Simulation summary

According to r²SCAN, MgRhH [P4/mmm] has an E_f of -0.46 eV per atom.

At the r2SCAN+rVV10 level, Zn(OH)I [Cc] shows a crystal density of 4.04 g cm⁻³, a decomposition energy (negative if stable) of 46 meV atom⁻¹ and an atomisation energy per atom of 3.10 eV per atom.

At the PBE0 level, BaGaO(BO3) [P3] shows a computed lowest direct bandgap of 6.31 eV and a crystal density of 4.58 g cm⁻³.

At the r2SCAN+rVV10 level, La3MgSb5 [P6_3/mcm] shows a magnetic moment per atom of 0.00 μB/atom.

According to r2SCAN+rVV10, Cs2TlYBr6 [Fm-3m] has a crystal density of 4.24 g cm⁻³, a decomposition energy (negative if stable) of 41 meV atom⁻¹ and an atomisation energy per atom of 3.60 eV per atom.

According to r²SCAN, Li2Pb2Te3 [R-3m] has a magnetic moment per atom of 0.00 μB/atom.

According to HSE, PbHf2O5 [Amm2] has a computed lowest direct bandgap of 4.18 eV.

At the r²SCAN level, PbB2O3F2 [P31m] shows a crystal density of 6.24 g cm⁻³, a decomposition energy (negative if stable) of -24 meV atom⁻¹ and an atomisation energy per atom of 5.78 eV per atom.

According to r2SCAN+rVV10, HfZrOCl2 [P3m1] has a crystal density of 6.65 g cm⁻³, an atomisation energy per atom of 5.64 eV per atom and an electronic density of states at the Fermi level N(EF) of 0.486 per eV per atom.

At the PBEsol with the coupling to phonons level, Na4HgTlSb [R3m] shows a γ of 8.82 mJ/(mol K²).

At the r²SCAN level, Sc2GaO3(BO3) [P2_1/m] (temperature: 300) shows a κL along the highest-κ direction at 300 K (r2SCAN, BTE) of 20.52 W m⁻¹ K⁻¹, a κ_lat along the lowest-conductivity axis (T = 300 K, r²SCAN) of 7.02 W m⁻¹ K⁻¹, a r2SCAN anisotropy ratio (max/min) of the lattice thermal conductivity κL at 300 K of 2.9, an average lattice thermal conductivity κL at 300 K without isotope scattering (Boltzmann transport equation, r2SCAN) of 12.19 W m⁻¹ K⁻¹, a r2SCAN average phonon linewidth-to-frequency ratio at 300 K of 1.1 % and a coherence fraction κC/(κP + κC) at 300 K from r2SCAN BTE calculations of 3 %.

At the isotropic Eliashberg theory in PBEsol level, LiCoTe2 [P-3m1] shows an isotropic Migdal–Eliashberg critical temperature of 0.0 K.

According to PBEsol, harmonic, Ba3N [P6_3/mcm] (element: Ba) has a lowest zone-centre optic phonon frequency in PBEsol (negative values denote imaginary modes) of 45 cm⁻¹, a PBEsol wavenumber of the highest mode at q = 0 with no LO-TO correction of 383 cm⁻¹, a lowest cell-doubling zone-boundary phonon frequency from PBEsol (imaginary frequencies given as negative) of 12 cm⁻¹, a most negative imaginary-mode wavenumber calculated with the PBEsol functional (0 if none) of 0 cm⁻¹, an upper edge of the PBEsol phonon spectrum of 391 cm⁻¹ and a PBEsol mean phonon frequency ⟨ω⟩ of 117 cm⁻¹.

At the r2SCAN+rVV10 level, NaSbSe2 [C2/c] shows an E_f of -0.75 eV per atom.

According to vdW-DF-cx, KTh2Te6 [I4/mmm] has an atomic volume of 32.8 A^3/atom.

According to r2SCAN+rVV10, NO3Br (bromine nitrate) [P2_1] has an atomic volume of 16.6 A^3/atom.